Computed values

With r²SCAN, we obtain for a substitutional Hf impurity at the In site complexed with the O self-interstitial in bixbyite In2O3 (charge +1, C1 symmetry, local vibrational mode: the highest of 2, mainly a stretch of O-O) (remark: its lab check passed, but had no case like this) a harmonic wavenumber shift Δν on substituting ¹⁸O for ¹⁶O at the defect's oxygen site of -24.7 cm^-1 and an isotopic shift in harmonic frequency on substituting ¹⁸O for ¹⁶O at a site 1.48 Å from the defect's O of -25.6 cm^-1. Calculations on interstitial C next to interstitial H in diamond cubic Si (Fd-3m) (charge -1, C1 symmetry, local vibrational mode: the highest of 6, mainly a stretch of C-H) with r²SCAN yield a Δω_harm (H→D at the defect) of -781.1 cm^-1, a harmonic isotopic frequency ratio ω_H/ωD (D substituted for the H atom of the defect) of 1.364 and a ¹²C→¹³C isotope shift of the harmonic frequency for the defect's C atom of -8.2 cm^-1. Calculations on a substitutional Si impurity at the Hf site complexed with H in an interstitial position in m-HfO2 (charge -1, C1 symmetry, local vibrational mode: the 4th highest of 6, a bend or wag of H across its bond to Si) with r²SCAN (remark: its lab check passed, but had no case like this) yield a harmonic vibrational frequency shift on substituting ³⁰Si for the defect's ²⁸Si of -5.9 cm^-1 and a harmonic isotopic shift on replacing ¹⁶O with ¹⁸O at a site 1.63 Å from the defect's Si of -3.2 cm^-1. With r²SCAN, we obtain for a vacancy of Se next to interstitial H in 2H-WSe2 (P63/mmc) (2H polytype, at the measured lattice, charge +1, C3v symmetry, local vibrational mode: the 2nd highest of 2, 2-fold degenerate) a Δω_harm (H→D at the defect) of -237.7 cm^-1 and a harmonic isotopic frequency ratio ω_H/ωD (D substituted for the H atom of the defect) of 1.412. With r²SCAN, we obtain for a substitutional C impurity at the P site complexed with a substitutional S impurity at the P site in indium phosphide (InP) (charge 0, Cs symmetry, local vibrational mode: the highest of 3, mainly a stretch of In-C) a ¹²C→¹³C isotope shift of the harmonic frequency for the defect's C atom of -20.4 cm^-1. With r²SCAN, we obtain for a substitutional Si impurity complexed with a substitutional Sn impurity in Ge (at the measured lattice, charge 0, C3v symmetry, local vibrational mode: the 2nd highest of 2, mainly a stretch of Sn-Si) a harmonic vibrational frequency shift on substituting ³⁰Si for the defect's ²⁸Si of -10.8 cm^-1. With r²SCAN, we obtain for B on Si's site in alpha-quartz SiO2 (P3221) (charge -1, C2 symmetry, local vibrational mode: the highest of 2, in a phonon gap) (remark: its lab check passed, but had no case like this; may lie within the host's longitudinal optical band) a ¹¹B→¹⁰B isotope shift of the harmonic frequency for the defect's B atom of 29.0 cm^-1. Calculations on a substitutional Si impurity at the N site in gallium nitride (GaN) (charge -1, C3v symmetry, local vibrational mode: the 2nd highest of 2, in a phonon gap) with r²SCAN (remark: its lab check passed, but had no case like this) yield a harmonic vibrational frequency shift on substituting ³⁰Si for the defect's ²⁸Si of -10.5 cm^-1. With r²SCAN, we obtain for C in an interstitial position in zinc-blende Si0.5Ge0.5 (F-43m) (an ordered alloy, charge -1, Cs symmetry, local vibrational mode: the 2nd highest of 3, mainly a stretch of Ge-C) a ¹²C→¹³C isotope shift of the harmonic frequency for the defect's C atom of -24.3 cm^-1. With r²SCAN, we obtain for H in an interstitial position in rhombohedral AlLaO3 (charge +1, C1 symmetry, local vibrational mode: the highest of 3, mainly a stretch of O-H) (remark: rough, as the stretch pulls hard on its neighbours) a Δω_harm (H→D at the defect) of -891.7 cm^-1, a harmonic isotopic frequency ratio ω_H/ωD (D substituted for the H atom of the defect) of 1.372 and a harmonic isotopic shift on replacing ¹⁶O with ¹⁸O at a site 0.98 Å from the defect's H of -11.1 cm^-1. Calculations on a vacancy of Ga next to interstitial H in InGaZnO4 (P2/m) (Ga and Zn ordered in rows, charge -2, Cs symmetry, local vibrational mode: the 3rd highest of 3, a bend or wag of H across its bond to O) with r²SCAN yield a harmonic isotopic shift on replacing ¹⁶O with ¹⁸O at a site 0.98 Å from the defect's H of -4.4 cm^-1. Calculations on C on Si's site next to O on C's site in 4H-SiC (P63mc) (4H polytype, charge +2, Cs symmetry, local vibrational mode: the highest of 2) with r²SCAN yield a ¹²C→¹³C isotope shift of the harmonic frequency for the defect's C atom of -20.4 cm^-1. Calculations on the O self-interstitial in rutile SnO2 (P4_2/mnm) (charge 0, C2 symmetry, local vibrational mode: the only one, mainly a stretch of O-O) with r²SCAN (remark: its lab check passed, but had no case like this) yield a harmonic wavenumber shift Δν on substituting ¹⁸O for ¹⁶O at the defect's oxygen site of -25.5 cm^-1 and an isotopic shift in harmonic frequency on substituting ¹⁸O for ¹⁶O at a site 1.49 Å from the defect's O of -25.5 cm^-1. With r²SCAN, we obtain for a substitutional C impurity at the S site in 2H-MoS2 (P6_3/mmc) (2H polytype, at the measured lattice, charge 0, C3v symmetry, local vibrational mode: the 2nd highest of 2) a ¹²C→¹³C isotope shift of the harmonic frequency for the defect's C atom of -20.1 cm^-1. Calculations on a substitutional Mg impurity at the Si site in β-Si3N4 (charge 0, Cs symmetry, local vibrational mode: the 6th highest of 6, mostly of atoms other than the defect's Mg, in a phonon gap) with r²SCAN (remark: its lab check passed, but had no case like this; a nearby empty level may soften the modes too much; may lie within the host's longitudinal optical band) yield a harmonic wavenumber shift Δν̃ of the ²⁶Mg-labelled defect relative to the ²⁴Mg defect of -1.9 cm^-1. With r²SCAN, we obtain for a substitutional C impurity at the O site complexed with H in an interstitial position in sapphire (Al2O3) (charge +3, C1 symmetry, local vibrational mode: the 2nd highest of 4, a bend or wag of H across its bond to C) a Δω_harm (H→D at the defect) of -412.0 cm^-1, a harmonic isotopic frequency ratio ω_H/ωD (D substituted for the H atom of the defect) of 1.334 and a ¹²C→¹³C isotope shift of the harmonic frequency for the defect's C atom of -5.0 cm^-1. Calculations on an O antisite on the N site complexed with H in an interstitial position in sinoite (Si2N2O) (charge 0, C1 symmetry, local vibrational mode: the highest of 2, mainly a stretch of Si-H) with r²SCAN yield a Δω_harm (H→D at the defect) of -665.8 cm^-1, a harmonic isotopic frequency ratio ω_H/ωD (D substituted for the H atom of the defect) of 1.392 and a ²⁸Si→³⁰Si isotope shift of the harmonic frequency for one Si atom 1.46 Å from the defect's H of -2.3 cm^-1. Calculations on a substitutional C impurity at the O site complexed with a substitutional Mg impurity at the Ga site in β-Ga2O3 (C2/m) (charge +2, at a 6-fold site of Ga and a 3-fold site of O, C1 symmetry, local vibrational mode: the 2nd highest of 2, mainly a stretch of O-C) with r²SCAN (remark: its lab check passed, but had no case like this) yield a ¹²C→¹³C isotope shift of the harmonic frequency for the defect's C atom of -25.2 cm^-1 and a harmonic isotopic shift on replacing ¹⁶O with ¹⁸O at a site 1.41 Å from the defect's C of -13.4 cm^-1. With r²SCAN, we obtain for H in an interstitial position in α-BeO (charge +1, C3v symmetry, local vibrational mode: the only one, mainly a stretch of O-H) a Δω_harm (H→D at the defect) of -1063.1 cm^-1, a harmonic isotopic frequency ratio ω_H/ωD (D substituted for the H atom of the defect) of 1.378 and a harmonic isotopic shift on replacing ¹⁶O with ¹⁸O at a site 0.96 Å from the defect's H of -10.9 cm^-1. Calculations on a substitutional Sc impurity at the Hf site complexed with H in an interstitial position in ordered Hf0.5Zr0.5O2 (Pc) (polar orthorhombic phase, Hf and Zr in alternate (001) planes, charge 0, C1 symmetry, local vibrational mode: the highest of 3, mainly a stretch of O-H) with r²SCAN yield a Δω_harm (H→D at the defect) of -987.8 cm^-1, a harmonic isotopic frequency ratio ω_H/ωD (D substituted for the H atom of the defect) of 1.376 and a harmonic isotopic shift on replacing ¹⁶O with ¹⁸O at a site 0.97 Å from the defect's H of -11.2 cm^-1. With r²SCAN, we obtain for H in an interstitial position complexed with H in an interstitial position in cubic BAs (charge 0, C3v symmetry, local vibrational mode: the 5th highest of 6, a bend or wag of H across its bonds to As and B, 2-fold degenerate, in a phonon gap) (remark: its lab check passed, but had no case like this; the cell may be too small) an isotope shift of the harmonic frequency on replacing both H atoms of the defect with D of -128.7 cm^-1 and a ν(H)/ν(D) (harmonic, H → D at both defect H atoms) of 1.293. Calculations on H in an interstitial position in 2H-WS2 (2H polytype, at the measured lattice, charge 0, Cs symmetry, local vibrational mode: the highest of 4, mainly a stretch of S-H) with r²SCAN (remark: rough, as the stretch pulls hard on its neighbours) yield a Δω_harm (H→D at the defect) of -520.3 cm^-1, a harmonic isotopic frequency ratio ω_H/ωD (D substituted for the H atom of the defect) of 1.399 and a vibrational isotope shift Δν in the harmonic approximation with one S lying 1.43 Å from the defect's H changed from ³²S to ³⁴S of -1.1 cm^-1. Calculations on C on As's site in CuAu-I ordered InGaAs2 (P-4m2) (In and Ga in alternate (001) planes (the real alloy is mostly random), charge -1, C2v symmetry, local vibrational mode: the 3rd highest of 3) with r²SCAN yield a ¹²C→¹³C isotope shift of the harmonic frequency for the defect's C atom of -19.3 cm^-1. With r²SCAN, we obtain for H in an interstitial position in hafnon (HfSiO4) (charge +1, C1 symmetry, local vibrational mode: the 4th highest of 4, mostly of atoms other than the defect's H, in a phonon gap) (remark: its lab check passed, but had no case like this) a Δω_harm (H→D at the defect) of -9.8 cm^-1, a harmonic isotopic frequency ratio ω_H/ωD (D substituted for the H atom of the defect) of 1.013 and a harmonic isotopic shift on replacing ¹⁶O with ¹⁸O at a site 1.00 Å from the defect's H of -25.1 cm^-1. Calculations on a substitutional Ge impurity at the Y site complexed with a substitutional N impurity at the O site in cubic Y2O3 (Ia-3) (charge +4, C1 symmetry, local vibrational mode: the 3rd highest of 4 found about its light atoms) with r²SCAN (remark: its lab check passed, but had no case like this) yield a ν_harm(¹⁵N) − ν_harm(¹⁴N) for isotopic substitution of the defect N of -6.7 cm^-1 and a change in harmonic vibrational frequency on ¹⁸O labelling of a neighbouring ¹⁶O atom of -22.1 cm^-1.